Sb_6 cluster on monolayer MoSe₂, unreacted with the surface
functional: HSE06+D3(BJ)//r2SCAN+rVV10
remark: the same calculation in r2SCAN+rVV10 missed its lab check; the flat form isn't level
E(heaped or upright) − E(flat-lying): -1.81 eV